According to PBEsol on HSE06 geometries, interstitial H next to interstitial N in monoclinic HfO2 (P21/c) (charge +1, spin 1/2, about C1 symmetry, nucleus: Hf with 7 O at 2.05 to 2.33 Å and 1 N at 2.18 Å, 2.18 Å from the atom with the most spin) (remark: this charge is never the stable one) has a site spin magnetisation (Voronoi-cell integration) of -0.004 electrons.
At the r²SCAN on HSE06 geometries level, Cr on Si's site in 4H-SiC (P63mc) (4H polytype, charge -2, spin 2, on the quasi-cubic site of Si, about C3v symmetry, nucleus: C with 3 Si at 1.83 Å and 1 Cr at 2.05 Å, 2.05 Å from the atom with the most spin) shows a site spin magnetisation (Voronoi-cell integration) of -0.005 electrons.